Computed values

At the LDA (VWN) level, Pd3B (P6322) shows a density of states N(E) averaged over approximately EF ± 0.2 eV of 0.350 states/eV per atom.

According to DFT-PBEsol, Ni3In (P63/mmc) ((11-20) biaxial strain, ε = +3%) has a density of states N(E) averaged over approximately EF ± 0.2 eV of 1.170 states/eV per atom, a spin polarization around the Fermi energy of -40.69 %, a largest local magnetic moment (spin contribution) of 0.203 μ_B, a strain energy per atom of 19.14 meV/atom and an avg. in-plane stress (+ = tension) of 7.944 GPa.

At the DFT-PBEsol level, WPdCo (Cmcm) shows a density of states N(E) averaged over approximately EF ± 0.2 eV of 0.766 states/eV per atom, a VRH shear modulus G of 115.1 GPa, a modulus of elasticity (Hill average) of 304.2 GPa, a ν (Hill average) of 0.322, a vL (polycrystal) of 5.458 km/s and a shear sound speed (polycrystalline) of 2.799 km/s.

According to DFT-HSE06, Pd2PtAu (P4/mmm) has a density of states N(E) averaged over approximately EF ± 0.2 eV of 0.967 states/eV per atom and an average vF of 3.792 10⁵ m/s.

According to DFT-HSE06, Zr2PtPdGa2 (P-6m2) has a density of states N(E) averaged over approximately EF ± 0.2 eV of 0.441 states/eV per atom.

At the DFT-PBEsol level, CaAgAs (I4/mmm) shows a density of states N(E) averaged over approximately EF ± 0.2 eV of 0.457 states/eV per atom.

According to DFT-r2SCAN, LuZrTi2P2 (I4mm) has a density of states N(E) averaged over approximately EF ± 0.2 eV of 0.669 states/eV per atom, a VRH shear modulus G of 86.83 GPa, a modulus of elasticity (Hill average) of 214.7 GPa, an elastic stiffness c11 of 215.4 GPa, an elastic stiffness c12 of 114.2 GPa and an elastic stiffness c13 of 74.34 GPa.

At the optB88-vdW level, WNbGe2Si2 (Cm) shows a density of states N(E) averaged over approximately EF ± 0.2 eV of 0.279 states/eV per atom.

According to DFT-r2SCAN, Mg2HfZrPt4 (P4/mmm) has a density of states N(E) averaged over approximately EF ± 0.2 eV of 0.464 states/eV per atom.

At the WC level, cubic perovskite BaMoO3 (Pm-3m) shows a density of states N(E) averaged over approximately EF ± 0.2 eV of 0.368 states/eV per atom.

According to DFT-r2SCAN, Ti2Ga (Immm) has a density of states N(E) averaged over approximately EF ± 0.2 eV of 0.600 states/eV per atom, an average vF of 2.943 10⁵ m/s, a free-carrier plasma energy averaged over all directions of 3.243 eV and a direction-averaged ρλ of 18.85 10⁻¹⁶ Ω m².

According to DFT-PBEsol, Cu2CdSnSTe3 (Cm) (at 0.5 GPa) has a density of states N(E) averaged over approximately EF ± 0.2 eV of 0.051 states/eV per atom.

According to TPSS, scandium monosilicide (Pnma) (in the unit cell of TiSi) has a density of states N(E) averaged over approximately EF ± 0.2 eV of 0.532 states/eV per atom.

At the DFT-r2SCAN level, Zr2ZnAl (Pmmm) shows a density of states N(E) averaged over approximately EF ± 0.2 eV of 0.676 states/eV per atom, an average vF of 3.430 10⁵ m/s, a free-carrier plasma energy averaged over all directions of 3.839 eV and a direction-averaged ρλ of 14.50 10⁻¹⁶ Ω m².

At the DFT (LDA) level, BaIrRhP2 (I-4m2) shows a density of states N(E) averaged over approximately EF ± 0.2 eV of 0.529 states/eV per atom.

According to DFT-PBEsol, VMo5Ge2 (P-4m2) has a density of states N(E) averaged over approximately EF ± 0.2 eV of 0.523 states/eV per atom, a VRH shear modulus G of 129.8 GPa, a modulus of elasticity (Hill average) of 331.9 GPa, an elastic stiffness c11 of 461.0 GPa, an elastic stiffness c12 of 141.8 GPa and an elastic stiffness c13 of 145.4 GPa.

At the DFT-PBEsol level, Hf2Au3Zn (P4mm) shows a density of states N(E) averaged over approximately EF ± 0.2 eV of 0.730 states/eV per atom, an elastic stiffness c11 of 146.2 GPa, an elastic stiffness c12 of 161.0 GPa, an elastic stiffness c13 of 143.3 GPa, an elastic stiffness c33 of 198.2 GPa and an elastic stiffness c44 of 43.28 GPa.

According to DFT-HSE06, TiPtHg (P4/nmm) (sheared by +1.2% between the [100] and [001] axes) has a density of states N(E) averaged over approximately EF ± 0.2 eV of 0.492 states/eV per atom, a strain energy per atom of 0.297 meV/atom and a shear stress of 0.440 GPa.

At the DFT-r2SCAN level, Sc2PBi (P63/mmc) ((11-20) biaxial strain, ε = +0.5%) shows a density of states N(E) averaged over approximately EF ± 0.2 eV of 0.441 states/eV per atom, a strain energy per atom of 0.514 meV/atom and an avg. in-plane stress (+ = tension) of 0.646 GPa.

According to HISS+SOC, Ba2SrMg (F-43m) (remark: doubtful) has a density of states N(E) averaged over approximately EF ± 0.2 eV of 0.793 states/eV per atom and an average vF of 2.926 10⁵ m/s.

At the HSE12 level, V2Ru3Zn (P4/mmm) (under uniaxial strain of -1.6% in the [001] direction) (remark: doubtful: the k-mesh, or the interpolation on it, may be too coarse) shows a density of states N(E) averaged over approximately EF ± 0.2 eV of 0.277 states/eV per atom.

At the M06-SX level, MgYPdRh (F-43m) (remark: doubtful: the average over energy may be far from the value at the Fermi level itself, and can even change the other way) shows a density of states N(E) averaged over approximately EF ± 0.2 eV of 0.317 states/eV per atom.

According to OFR2, Ti2Re (P-3m1) has a density of states N(E) averaged over approximately EF ± 0.2 eV of 0.968 states/eV per atom and an average vF of 2.995 10⁵ m/s.

According to LAK, Ba2ZnCd (P4/mmm) has a density of states N(E) averaged over approximately EF ± 0.2 eV of 0.801 states/eV per atom and an average vF of 5.183 10⁵ m/s.